Calculated properties

With CCSD(T)//ωB97X-D3(BJ), we obtain for gaseous AlEt3 (name: triethylaluminium) a vertical ionization energy of 9.14 eV and an AIE of 8.30 eV. Calculations on the reaction H2O + [BF(OH)3]⁻ → HF + [B(OH)4]⁻ in aqueous solution (in pure water, 1 M undissociated molecules, continuum solvation only) with r2SCAN-D4/SMD//B3LYP-D4 (remark: ωB97M-V favors borates' fluorination far too much, to judge by measurements; the continuum hydrates HF too weakly) yield a ΔG of reaction (25 °C) of 58.1 kJ/mol. Calculations on a free-standing (010) film of 6 cation layers cut from polar orthorhombic (Pca21) Hf0.5Zr0.5O2 (polar axis c, Hf and Zr in alternate planes, bare) with r2SCAN+rVV10 (remark: not checked against measurements; the k-mesh can miss a band edge) yield a mean ionization potential (IP) of the top and bottom surfaces of 7.39 eV, an electron affinity χ (two-surface average) of 3.21 eV and a calculated band gap (counting any surface states) of 4.19 eV. With rev-vdW-DF2//r2SCAN+rVV10, we obtain for acetic acid adsorbed on bare monoclinic ZrO2(-111) (coverage 0.75 per nm², intact) (remark: at best metastable, as a reacted form is lower in r2SCAN+rVV10) an adsorption energy E_ads (negative = exothermic) of -1.30 eV. With r2SCAN+rVV10//rev-vdW-DF2, we obtain for adsorbed Co(CO)4 on Si-terminated CoSi2(111) (remark: the same calculation in rev-vdW-DF2 missed its lab check on binding energies) a harmonic-oscillator adsorption free energy at 10 Pa, 200 °C of -0.55 eV, a harmonic-oscillator adsorption free energy at 10 Pa, 300 °C of -0.24 eV and a harmonic-oscillator adsorption free energy at 10 Pa, 400 °C of 0.06 eV. Calculations on an In atom (bonded to 6 O; 3.57 Å from the defect) at interstitial H (charge -1; as a hydroxyl; nearest metals In at 2.6 Å, Ga at 2.6 Å, In at 2.8 Å, In at 2.8 Å and In at 3.1 Å) in amorphous In-Ga oxide (In:Ga = 3:1) with LAK on r2SCAN geometries (remark: such values missed their lab check, which had only other elements; a learned potential made the glass; it may ionize in a larger cell; metals trap two of the electrons, and in HSE06 such forms are almost never as stable as charge +1; includes a lasting rearrangement of the glass) yield a nuclear quadrupole interaction constant C_Q(¹¹⁵In) of -109 MHz. Calculations on reacted PH3 (split into P (on Mo) and 3 × H (on Mo)) on clean Mo(110) (surface concentration Γ = 0.89 nm⁻²) with r2SCAN on r2SCAN+rVV10 geometries (remark: other products may be lower) yield a post-adsorption work function φ of 4.76 eV. With r2SCAN ΔSCF on r2SCAN+rVV10 geometries, we obtain for an F atom (bonded to B; one of 3 alike) of intact adsorbed BF3 on OH-terminated α-quartz SiO2(0001) with 9.7 OH nm⁻² as geminal silanols (surface concentration Γ = 0.70 nm⁻²) (remark: its lab check passed, but had no case like this) an EB(F 1s) (adsorbate-free surface E_vac = 0, calibrated to one experimental line) of 691.91 eV. Calculations on a Zn atom (bonded to 4 O; 3.89 Å from the defect) (the lower in coupling of 2 such) at an O vacancy holding one H (charge -1; as H on metal; the missing O was bonded to 1 In and 3 Zn; nearest metals Ga at 1.5 Å, In at 1.8 Å, Zn at 2.5 Å, Zn at 2.6 Å and Zn at 3.3 Å) in amorphous multicomponent oxide with In, Ga and Zn cations in a mole ratio of 1:1:4 with DFT (r2SCAN) (remark: such values missed their lab check; a learned potential made the glass; metals trap two of the electrons, and in HSE06 such forms are almost never as stable as charge +1) yield a nuclear quadrupole coupling constant C_Q of ⁶⁷Zn of -22.7 MHz and an electric-field-gradient (EFG) asymmetry η of 0.83. With r2SCAN+rVV10, we obtain for Ge_Ga defect in a free-standing GaSe monolayer an equilibrium charge state at midgap of 1 e. Calculations on one impact of a neutral 15 eV Ar atom on fluorinated monoclinic HfO2(-111) at a coverage of 18.3 F nm⁻² (incident along the normal, aimed at a point 0.1 Å from the highest Hf atom, on a line that passes 0.54 Å from F 1.8 Å above the top and 0.10 Å from Hf at the top, slab at 0 K, depths below the host's highest atom, negative above it) with r2SCAN molecular dynamics (remark: one trajectory, not a mean) yield a projectile depth at 64.2 fs of -2.03 Å, a projectile depth at 92.9 fs of -2.08 Å, a projectile depth at 119.9 fs of -2.47 Å, a projectile depth at 140.9 fs of -2.92 Å, a projectile depth at 182.9 fs of -3.96 Å and a projectile depth at 203.9 fs of -4.49 Å. With ωB97M-V/SMD//B3LYP-D4, we obtain for the aqueous cleavage of the Sn-O bond of Sn(OH)3-OSi(OH)3 (a cluster model of a silicate of Sn) by F⁻ (3 further explicit waters, etchant at 1 mol/L, a path on which the metal first binds the new group) (remark: this method missed its lab check; the metal has fewer neighbors than in many solids, so may react far more easily than its film; the metal may hold too few waters; ωB97M-V's barriers on metals are below measured ones; forms with a further bridge, which can be much lower, were left out) a Δ‡G at 25 °C (greatest increase from the reactants or any preceding local minimum) of 35.7 kJ/mol and a log10(k_Eyring/s⁻¹) per bond at 25 °C with 1 mol/L etchant of 6.5. Calculations on wurtzite Al0.67Sc0.33N with La on 16.7% of the cation sites ((0001) film at -3% biaxial strain, one quasi-random Al24Sc16La8N48 cell) with r2SCAN+rVV10 yield an ECN(Al) of 4.0, a mean Al bond length of 1.911 Å, an ECN(Sc) of 4.0, a mean Sc bond length of 2.090 Å, an ECN(La) of 4.0 and a mean La bond length of 2.348 Å. With ωB97X-D3(BJ), we obtain for gaseous ReO2F (name: fluorodioxorhenium) a vibrational zero-point energy of 0.223 eV. With rev-vdW-DF2, we obtain for the reaction HCN* → CN* + H* on Mo/Si-terminated tetragonal MoSi2(110) (remark: this method missed its lab check; a much lower path may exist) an Ea from the adsorbed reactant of 1.58 eV and an ETS − E(gas-phase reactant) of -0.65 eV. With DFT (r2SCAN), we obtain for interstitial oxygen in amorphous indium zinc oxide (In:Zn = 1:2) (charge -2, as an oxide ion, with O bonded to Zn at 1.93 Å, In at 2.12 Å, In at 2.21 Å) (remark: a learned potential made the glass) a largest harmonic vibrational wavenumber with only the defect atoms free to move of 542 cm⁻¹ and a Bader charge on that O atom of -1.28 e. With DD-RSH-CAM, we obtain for an Au_i center in beta-gallium(III) oxide (C2/m) (remark: a lower state may be missing; spin-orbit coupling matters here, and is left out; less sure for a partly filled d or f shell; the host's gap may be too wide; this method missed its lab check) a (3+/+) charge transition level above the VBM of 2.21 eV and a (3+/+) charge transition level below the CBM of 3.53 eV. With rev-vdW-DF2, we obtain for 1,3-CHD* → cyclo[CH2CHCHCHCHCH]* + H* on the Ir(111) surface (chd: 1,3-cyclohexadiene) a TS C···H distance (bond cleavage) of 1.48 Å, a modulus of the imaginary harmonic frequency of the transition structure on a rigid slab of 749 cm⁻¹, a net charge on the adsorbate at the saddle point (Bader partitioning) of -0.06 e and a change in forward activation energy on including zero-point energy of -0.11 eV. Calculations on the reaction AlF2* → AlF* + F* on Al/Ir-terminated IrAl(110) with harmonic transition-state theory on optB88-vdW//rev-vdW-DF2 (remark: the same calculation in rev-vdW-DF2 missed its lab check on barriers) yield a log10 of the forward rate coefficient in s⁻¹ at 200 °C of 3.0, a log10 of the forward rate coefficient in s⁻¹ at 300 °C of 4.8, a log10 of the forward rate coefficient in s⁻¹ at 400 °C of 6.1 and a log10 of the reverse reaction rate per site in s⁻¹ at unit coverages and 300 °C of 11.3. Calculations on MoO2Cl2 adsorbed on a full inhibitor layer of 2,2,6,6-tetramethyl-3,5-heptanedione (enol) (bound by Hthd + NH2* → C11H19O2* + NH3; 1.7 per nm²) on amorphous Si3N4 with 4.3 NH2 and 4.3 NH per nm² (1.16 nm² cell, gas at 10 Pa) with transition-state theory on rev-vdW-DF2//r2SCAN+rVV10 (remark: not checked against measurements; one patch of a glass that a learned potential made; the slab has a lower form; with estimated vibrations) yield a log10(θ) at adsorption-desorption equilibrium for the intact molecule, 400 °C, reactions ignored of -10.7. With r2SCAN + T-matrix and Boltzmann transport, we obtain for a Zn_C center in 3C-silicon carbide (1E20 defects/cm3 of charge +4, Zn shifted off its lattice site (interstitial-like, adjacent vacancy), phonon scattering by carriers not included) (remark: this method missed its lab check on dopants that give free carriers; the defect's scattering is probably a little low; may not be converged in the phonon mesh) a reduction in lattice thermal conductivity at 300 K of 66 % and an increase in inverse thermal conductivity at 300 K of 3.8 m K/kW. With LAK on r2SCAN geometries, we obtain for a Ga atom (bonded to 4 O; 3.50 Å from the defect) at an O vacancy (charge +2; the missing O was bonded to 1 In and 2 Ga; nearest metals Ga at 2.2 Å, In at 2.6 Å, Ga at 3.0 Å, Zn at 3.4 Å and In at 3.5 Å) in amorphous multicomponent oxide with In, Ga and Zn cations in a mole ratio of 1:3:2 (remark: such values missed their lab check; a learned potential made the glass; includes a lasting rearrangement of the glass) a NQCC C_Q for Ga-71 of 14.9 MHz. With DFT (PBEsol), we obtain for a Cu atom occupying a B lattice site in zinc-blende boron nitride (defect charge of -2) (remark: from a small supercell, whose images affect the defect strongly) a Cu–N interatomic distance (4 closest N neighbours) of 1.82 Å and a Cu–N bond-stretching stiffness for each of the 4 N atoms closest to Cu of 16.9 eV/Å². With r2SCAN-D4//ωB97X-D3(BJ), we obtain for the gas-phase dissociation W(iPr)F5 → WF5 + iPr (remark: not checked against measurements) a bond dissociation energy at 0 K of 1.98 eV. Calculations on a Ge_Zn center in indium gallium zinc oxide (ZnInGaO4) (R3m) (ordered approximant, 1e20 defects/cc, each with charge +2, excl. free-carrier scattering, directional avg.) with PBEsol (partly with r2SCAN force constants) + T-matrix and Boltzmann transport (remark: the same calculation in r2SCAN missed its lab check on dopants that give free carriers; the defect's scattering is probably a little low; the real, disordered material conducts heat much less well) yield a lattice contribution to the thermal conductivity at 200 K of 32.5 W/(m K), a lattice contribution to the thermal conductivity at 400 K of 14.5 W/(m K) and a lattice contribution to the thermal conductivity at 600 K of 9.30 W/(m K). With CCSD(T)//PBE0-D3(BJ), we obtain for the gas-phase reaction YCp2(NMe2) → YCp2 + NMe2 (remark: not checked against measurements; the program warned about an electronic state) a bond dissociation energy at 298 K (as an enthalpy) of 362.8 kJ/mol. With r2SCAN+rVV10, we obtain for Mg-Ta co-doped wurtzite GaN with 33.3% Mg and 16.7% Ta on the cation sites (σ = 0, single SQS configuration, Ga24Mg16Ta8N48) an ECN(Ga) of 3.8, a mean Ga bond length of 1.951 Å, an ECN(Ta) of 3.9, a mean Ta bond length of 1.947 Å, an ECN(Mg) of 3.9 and a mean Mg bond length of 2.054 Å. Calculations on a Ga dangling bond (backed by three N) with added OH near the interface of SiO2 on the polar faces of GaN (0.7 Å inside GaN from interface 1, SiO2/GaN on the (0001) Ga face) with HISS (remark: one site in one model; the site was built around H, so may be tight; a lower structure may be missing; the defect moves or rebonds away from this site; not checked against measurements) yield a passivation reaction energy (negative if exothermic) exchanging atoms with O2 molecules and H2 molecules (Fermi level at mid-gap of GaN) of -4.11 eV and a passivation reaction energy (negative if exothermic) from H2O, releasing 1/2 H2 (Fermi level at mid-gap of GaN) of -1.35 eV. With DFT (r2SCAN), we obtain for Hf0.5Zr0.5O2 with the monoclinic P21/c structure, Sr acceptors on 6.25% of the cation sublattice, O-site vacancies (3.12%) providing charge compensation (film constrained in plane to the (001) net of the polar phase, biaxially strained by 0%, own lowest-energy orientation, alloy modeled by one Hf15Zr15Sr2O62 SQS) (remark: not checked against measurements) a min(apc, bpc, cpc) of 5.058 Å, an intermediate pseudocubic lattice parameter of 5.290 Å and a largest of the three pseudocubic cell lengths of 5.317 Å. With rev-vdW-DF2, we obtain for the reaction CH3CH(O)CH2NCH* → CH3CH(O)CH2NC* + H* on Ni-terminated δ-Ni2Si(100) (axes b < a < c) (remark: this method missed its lab check) an Ea from the adsorbed reactant of 0.95 eV. Calculations on the gas-phase dissociative ionization e⁻ + SnHBr2 → SnHBr + Br⁺ + 2 e⁻ with B2GP-PLYP-D3(BJ)//ωB97X-D3(BJ) (remark: not checked against measurements) yield a thermodynamic threshold energy at 0 K of 13.58 eV. With DFT (PBEsol), we obtain for Pca2₁ HfO2 with 6.25% Ca on cation sites, compensated by vacancies on 3.12% of O sites ((111) film, -2% biaxial strain, Hf30Ca2O62 SQS cell, single domain, axis 1 = long axis, axis 3 ∥ P (fluorite reference)) (remark: not checked against measurements) an elastic stiffness coefficient c44 (Voigt notation) of 86 GPa, an elastic stiffness coefficient c55 (Voigt notation) of 81 GPa and an elastic stiffness coefficient c66 (Voigt notation) of 114 GPa.